First-principles data

crystal; symmetry; functional; result
tetragonal YRh2Ga2; P4/nmm; r2SCAN; "ωp 4.32 eV; rms band velocity at the Fermi level 5.26 ×10⁵ m/s; ρ·λ 14.5 ×10⁻¹⁶ Ω m²; ħω_p,min 3.44 eV; largest principal plasma frequency 4.69 eV; ρ × λ (best axis) 12.3 ×10⁻¹⁶ Ω m²"
Am5V2O12; C2/m; r2SCAN+U; "ωp 0.58 eV; rms band velocity at the Fermi level 0.62 ×10⁵ m/s; ρ·λ 97.8 ×10⁻¹⁶ Ω m²; ħω_p,min 0.40 eV; largest principal plasma frequency 0.75 eV; ρ × λ (best axis) 67.2 ×10⁻¹⁶ Ω m²"
W5MnIr6; Immm; r2SCAN; "ωp 4.15 eV; rms band velocity at the Fermi level 4.87 ×10⁵ m/s; ρ·λ 15.2 ×10⁻¹⁶ Ω m²; ħω_p,min 3.36 eV; largest principal plasma frequency 5.20 eV; ρ × λ (best axis) 9.20 ×10⁻¹⁶ Ω m²"
monoclinic Zr4C3; C2/m; r2SCAN; "ωp 2.45 eV; rms band velocity at the Fermi level 3.70 ×10⁵ m/s; ρ·λ 32.1 ×10⁻¹⁶ Ω m²; ħω_p,min 1.76 eV; largest principal plasma frequency 2.96 eV; ρ × λ (best axis) 22.5 ×10⁻¹⁶ Ω m²"
hexagonal PrIr3B2; P6/mmm; r2SCAN; "ωp 4.15 eV; rms band velocity at the Fermi level 4.80 ×10⁵ m/s; ρ·λ 15.2 ×10⁻¹⁶ Ω m²; ħω_p,min 3.57 eV; largest principal plasma frequency 5.11 eV; ρ × λ (best axis) 9.32 ×10⁻¹⁶ Ω m²"
orthorhombic La4GaSn3; Pmm2; r2SCAN; "ωp 2.10 eV; rms band velocity at the Fermi level 3.21 ×10⁵ m/s; ρ·λ 39.0 ×10⁻¹⁶ Ω m²; ħω_p,min 0.90 eV; largest principal plasma frequency 3.27 eV; ρ × λ (best axis) 16.8 ×10⁻¹⁶ Ω m²"
orthorhombic TaNb4W3; Pmna; r2SCAN; "ωp 7.36 eV; rms band velocity at the Fermi level 6.14 ×10⁵ m/s; ρ·λ 6.13 ×10⁻¹⁶ Ω m²; ħω_p,min 7.35 eV; largest principal plasma frequency 7.38 eV; ρ × λ (best axis) 6.06 ×10⁻¹⁶ Ω m²"
orthorhombic MoTe2 (molybdenum(IV) telluride); Pmn21; r2SCAN+rVV10; "ωp 1.04 eV; rms band velocity at the Fermi level 2.20 ×10⁵ m/s; ρ·λ 112 ×10⁻¹⁶ Ω m²; ħω_p,min 0.85 eV; largest principal plasma frequency 1.18 eV; ρ × λ (best axis) 98.2 ×10⁻¹⁶ Ω m²"
orthorhombic La2Y3Se4; Immm; r2SCAN+rVV10; "ωp 3.51 eV; rms band velocity at the Fermi level 4.63 ×10⁵ m/s; ρ·λ 20.2 ×10⁻¹⁶ Ω m²; ħω_p,min 2.93 eV; largest principal plasma frequency 3.78 eV; ρ × λ (best axis) 16.9 ×10⁻¹⁶ Ω m²"
Ba12InC18H4; C2/m; r2SCAN+rVV10; "ωp 0.30 eV; rms band velocity at the Fermi level 0.73 ×10⁵ m/s; ρ·λ 449 ×10⁻¹⁶ Ω m²; ħω_p,min 0.04 eV; largest principal plasma frequency 0.50 eV; ρ × λ (best axis) 169 ×10⁻¹⁶ Ω m²"
Sr2AgAu3In4; P-4m2; r2SCAN; "ωp 4.98 eV; rms band velocity at the Fermi level 7.23 ×10⁵ m/s; ρ·λ 14.9 ×10⁻¹⁶ Ω m²; ħω_p,min 3.45 eV; largest principal plasma frequency 5.59 eV; ρ × λ (best axis) 11.7 ×10⁻¹⁶ Ω m²"
rhombohedral Nb3Mo4; R-3; r2SCAN; "ωp 7.65 eV; rms band velocity at the Fermi level 8.36 ×10⁵ m/s; ρ·λ 7.28 ×10⁻¹⁶ Ω m²; ħω_p,min 7.58 eV; largest principal plasma frequency 7.80 eV; ρ × λ (best axis) 6.94 ×10⁻¹⁶ Ω m²"
orthorhombic Ba4Pd3Zn; Pmm2; r2SCAN; "ωp 2.55 eV; rms band velocity at the Fermi level 3.82 ×10⁵ m/s; ρ·λ 32.6 ×10⁻¹⁶ Ω m²; ħω_p,min 2.01 eV; largest principal plasma frequency 3.05 eV; ρ × λ (best axis) 25.8 ×10⁻¹⁶ Ω m²"
cubic ordered Zr3In0.5Ga0.5; Pm-3; r2SCAN; "ωp 3.60 eV; rms band velocity at the Fermi level 3.17 ×10⁵ m/s; ρ·λ 13.7 ×10⁻¹⁶ Ω m²"
Ca2MgSn8; P4/mmm; r2SCAN; "ωp 5.84 eV; rms band velocity at the Fermi level 9.03 ×10⁵ m/s; ρ·λ 14.2 ×10⁻¹⁶ Ω m²; ħω_p,min 5.37 eV; largest principal plasma frequency 6.06 eV; ρ × λ (best axis) 13.7 ×10⁻¹⁶ Ω m²"
YNi4Zn2; I4/mmm; r2SCAN; "ωp 4.20 eV; rms band velocity at the Fermi level 3.80 ×10⁵ m/s; ρ·λ 11.0 ×10⁻¹⁶ Ω m²; ħω_p,min 3.27 eV; largest principal plasma frequency 4.59 eV; ρ × λ (best axis) 9.36 ×10⁻¹⁶ Ω m²"
monoclinic Ag2Au3Ga2; C2/m; r2SCAN; "ωp 5.78 eV; rms band velocity at the Fermi level 9.39 ×10⁵ m/s; ρ·λ 14.5 ×10⁻¹⁶ Ω m²; ħω_p,min 5.20 eV; largest principal plasma frequency 6.48 eV; ρ × λ (best axis) 12.1 ×10⁻¹⁶ Ω m²"
monoclinic Fe2Co3Ni4; C2/m; r2SCAN; "ωp 5.97 eV; rms band velocity at the Fermi level 4.95 ×10⁵ m/s; ρ·λ 10.3 ×10⁻¹⁶ Ω m²; ħω_p,min 5.85 eV; largest principal plasma frequency 6.10 eV; ρ × λ (best axis) 9.30 ×10⁻¹⁶ Ω m²"
trigonal La3ScAl8; P3m1; r2SCAN; "ωp 3.25 eV; rms band velocity at the Fermi level 3.66 ×10⁵ m/s; ρ·λ 18.6 ×10⁻¹⁶ Ω m²; ħω_p,min 3.16 eV; largest principal plasma frequency 3.44 eV; ρ × λ (best axis) 16.4 ×10⁻¹⁶ Ω m²"
orthorhombic FeNi2B; Pnma; r2SCAN; "ωp 2.98 eV; rms band velocity at the Fermi level 2.39 ×10⁵ m/s; ρ·λ 16.6 ×10⁻¹⁶ Ω m²; ħω_p,min 2.50 eV; largest principal plasma frequency 3.29 eV; ρ × λ (best axis) 14.9 ×10⁻¹⁶ Ω m²"
monoclinic Ag5MnCl12; C2/m; r2SCAN+rVV10; "ωp 0.24 eV; rms band velocity at the Fermi level 0.75 ×10⁵ m/s; ρ·λ 688 ×10⁻¹⁶ Ω m²; ħω_p,min 0.13 eV; largest principal plasma frequency 0.32 eV; ρ × λ (best axis) 420 ×10⁻¹⁶ Ω m²"
monoclinic Co5Pt7; Cm; r2SCAN; "ωp 4.71 eV; rms band velocity at the Fermi level 4.40 ×10⁵ m/s; ρ·λ 12.1 ×10⁻¹⁶ Ω m²; ħω_p,min 4.04 eV; largest principal plasma frequency 5.03 eV; ρ × λ (best axis) 10.7 ×10⁻¹⁶ Ω m²"
TaRhCu; Imm2; r2SCAN; "ωp 4.85 eV; rms band velocity at the Fermi level 4.73 ×10⁵ m/s; ρ·λ 10.6 ×10⁻¹⁶ Ω m²; ħω_p,min 3.36 eV; largest principal plasma frequency 5.56 eV; ρ × λ (best axis) 8.25 ×10⁻¹⁶ Ω m²"
Mg2HfTiRh4; P4/mmm; r2SCAN; "ωp 2.49 eV; rms band velocity at the Fermi level 4.54 ×10⁵ m/s; ρ·λ 38.5 ×10⁻¹⁶ Ω m²; ħω_p,min 2.43 eV; largest principal plasma frequency 2.60 eV; ρ × λ (best axis) 35.7 ×10⁻¹⁶ Ω m²"